{"compound": "Z-phase TaCrN", "space_group": "No. 129", "method": "HSE", "bulk elastic modulus [GPa]": 333}
{"compound": "PtSbTe", "space_group": "No. 31", "method": "r²SCAN+SOC", "cell volume per atom [Å³/atom]": 25.1}